We ran the study of a defect in HSE06 (with r2SCAN's lattice and size correction) on the F_{O} defect in cubic Y₂O₃ in Ia-3 and found that its fluorine donor binding energy below the conduction band edge with the HSE06 hybrid functional is 0.59 eV, its HSE06 acceptor ionisation energy of the defect, measured from the top of the valence band is 5.64 eV and its HSE06 energy separation between the deepest defect level and the nearest band edge is 0.59 eV.

We ran the study of a defect in HSE06 (with r2SCAN's lattice and size correction) on the F_{O} defect in Sr₃(AsO₄)₂ in R-3m and found that its fluorine donor binding energy below the conduction band edge with the HSE06 hybrid functional is 2.52 eV, its HSE06 acceptor ionisation energy of the defect, measured from the top of the valence band is 3.70 eV and its HSE06 energy separation between the deepest defect level and the nearest band edge is 2.52 eV.

We ran a hydrogen-like model (on r2SCAN's band mass) on the F_{O} defect in rock-salt SrO (remark: a hydrogen-like estimate) and found that its fluorine donor binding energy below the conduction band edge with the HSE06 hybrid functional is 0.02 eV and its HSE06 energy separation between the deepest defect level and the nearest band edge is 0.02 eV.

We ran the study of a defect in HSE06 (with r2SCAN+rVV10's lattice and size correction) on F on S's site in MgScInS4 in P4122 and found that its fluorine donor binding energy below the conduction band edge with the HSE06 hybrid functional is 0.44 eV, its HSE06 acceptor ionisation energy of the defect, measured from the top of the valence band is 2.80 eV and its HSE06 energy separation between the deepest defect level and the nearest band edge is 0.44 eV.

When the F_{O} defect in Mg₁₃Zn₄O₁₇ in I4/m is calculated with a hydrogen-like model (on r2SCAN's band mass) (remark: a hydrogen-like estimate), the fluorine donor binding energy below the conduction band edge with the HSE06 hybrid functional is 0.03 eV and the HSE06 energy separation between the deepest defect level and the nearest band edge is 0.03 eV.

When the F_{S} defect in ScSBr in R3m is calculated with the study of a defect in HSE06 (with r2SCAN+rVV10's lattice and size correction), the fluorine donor binding energy below the conduction band edge with the HSE06 hybrid functional is 0.47 eV and the HSE06 energy separation between the deepest defect level and the nearest band edge is 0.47 eV.